Simulation summary

PBEsol gives the point defect Ni(Pd)× in trigonal Sr6PdNi (#163) (32-atom host supercell) (remark: doubtful) a net spin magnetization integrated over the cell of 0.449 Bohr magnetons and a maximum site-projected spin moment of 0.008 Bohr magnetons.
PBEsol predicts that the (100) face of monoclinic In2GaAl2As5 (#5) (13.9 Å thick layer) has an ionization energy of 4.7 eV.
r²SCAN predicts that a (100)-oriented film of BaMgAsF (~11 Å thick, indexed on the ordered crystal's axes, outermost As replaced by Sb) has a calculated E_gap of 1.0 eV.
PBEsol predicts that Pb substituting for Al in RuFeAl2 (Fm-3m) (1 in 16) has a DOS within ~0.4 eV of E_F of 0.997 states/eV per atom, a spin polarization near the Fermi level of -53.90 % and a maximum site-projected spin moment of 1.356 Bohr magnetons.
HSE06 gives the point defect v(As)× in monoclinic Y4GaAsS2 (#10) (32-atom host supercell) a DOS within ~0.4 eV of E_F of 0.264 states/eV per atom.
HSE06 predicts that tetragonal ErMn2Si2 (#139) has a net spin moment of 1.8 μ_B/atom.
HLE17 gives monoclinic Al8P5Bi2As (#6) a calculated E_gap of 1.0 eV.
PBEsol gives the (110) face of tetragonal CuAsO4 (#109) (9.0 Å thick layer) a γ_surf of 0.5 J m-2.